First-principles data

Formula, Symmetry, Case, expt., Functional, Incompressibility [GPa]
M-type LuTaO₄, -, -, -, r2SCAN, 174
rubidium protactinium tungsten oxide (Rb₂PaWO₆), No. 139, -, -, r²SCAN+U, 151
intermetallic Ce₂Rh₃Ga, No. 166, -, -, r2SCAN, 134
Na₂SO₄, No. 121, -, "Na2SO4 (thenardite, Fddd): bulk modulus = 43.4 GPa (single crystal, 298 K, adiabatic)", PBE, 30
cesium calcium nickel arsenide (CsCaNi₄As₄), No. 123, -, -, r2SCAN, 53
hafnium beryllium carbide (HfBe₄C₃), No. 166, -, -, r²SCAN+rVV10, 219
hafnium tungsten carbide (HfWC₂), No. 166, -, -, PBE, 302
intermetallic ScOsIr₂, No. 123, -, -, r2SCAN, 269
NiSn(BO₃)₂, No. 148, -, -, r²SCAN+U, 176
LaPd4Sb12, Im-3, -, -, r2SCAN, 77
intermetallic RhHg, No. 221, -, -, r2SCAN, 162
intermetallic YIr₂In, No. 225, -, -, r2SCAN, 166
nickel beryllium silicide (NiBeSi), No. 62, -, -, r2SCAN, 178
lutetium magnesium selenide (Lu₂MgSe₄), No. 65, -, -, r2SCAN, 63
intermetallic ReMn₂, No. 227, -, -, PBE, 327
MnAlSiO5, Pnnm, -, -, r²SCAN+U, 135
nickel beryllium carbide (NiBe₇C₂), No. 139, without spin polarization, -, r2SCAN, 179
rubidium copper bromide (RbCu₂Br₃), No. 63, -, -, r²SCAN+rVV10, 20
zirconium titanium beryllium nitride (ZrTi₂BeN), No. 63, -, -, r2SCAN, 151
rock-salt VN, Fm-3m, no spin, "VN (B1, Fm-3m): bulk modulus = 268 GPa (film on MgO substrate)", r2SCAN, 339
palladium fluoride (PdF₃), No. 148, -, -, r2SCAN, 42
vanadium chromium silicide (V₃Cr₃Si₂), No. 155, -, -, r2SCAN, 239
DyNiB4, Cmmm, -, -, PBE, 200
ZrNi4Sn, F-43m, -, -, r2SCAN, 180